DFT results

According to r²SCAN, the (010) surface of CaMg5Ag2 (space group Immm) (4.3 Å film) has a surface energy σ of 0.81 J/m².
According to rev-vdW-DF2, a (001)-oriented surface of orthorhombic Ti2TaGe6 (space group C222, #21) (13.5 Å film) (remark: doubtful: it includes the strain energy of another functional's geometry) has a surface energy σ of 1.70 J/m².